Compound & Space group & Functional & Remark & Formation energy [eV/atom] \\
\hline
Sc2S2Te & Immm & r²SCAN+SOC & doubtful: it includes the strain energy of another functional's geometry & -1.95 \\
Nb$_{3}$C$_{2}$ & #127 & r²SCAN & - & -0.29 \\
Lu4Te3S3O & C2 & DFT-LDA & doubtful: it includes the strain energy of another functional's geometry & -1.86 \\
Hf$_{2}$ZrSnS$_{8}$ & #12 & DFT-LDA & doubtful: it includes the strain energy of another functional's geometry & -1.46 \\
BaSrZn6In & P3m1 & GGA-PBEsol & - & -0.19 \\
Ti$_{3}$Rh$_{2}$NiGaAl$_{2}$ & #38 & r²SCAN & - & -0.77 \\
monoclinic Sn4ZrGeS12 & C2/m & rev-vdW-DF2 & - & -0.65 \\
AgCuAl$_{3}$ & #164 & SevenNet-l3i5 (machine-learned potential) & - & -0.07 \\